Simulation summary

Crystal; Case; Functional; Remark; Smallest-magnitude principal value of the ¹¹⁹Sn hyperfine tensor [MHz]; Principal ¹¹⁹Sn hyperfine coupling constant of intermediate magnitude [MHz]; Largest-magnitude principal value of the ¹¹⁹Sn hyperfine tensor [MHz]
rutile SnO2; Al dopant on a Sn site neighboring an Al dopant on a Sn site (AlSn–AlSn), charge -1, spin 1/2, about Cs symmetry, nucleus: Sn with 6 O at 2.04 to 2.21 Å, 2.21 Å from the atom with the most spin; HSE; the isotropic part lacks core polarization; 128; 132; 153
monoclinic HfO2; In dopant on a Hf site neighboring a Sn dopant on a Hf site (InHf–SnHf), charge 0, spin 1/2, about C1 symmetry, nucleus: Sn with 7 O at 2.03 to 2.44 Å, part of the defect, 5.22 Å from the atom with the most spin; HSE; "a lower, rearranged state exists; the isotropic part lacks core polarization"; 2.19; 2.70; 2.76